First-principles data

PBE predicts that Ca1 In3 Na1 P4 in P-43m has an enthalpy of formation of -0.34 eV/atom.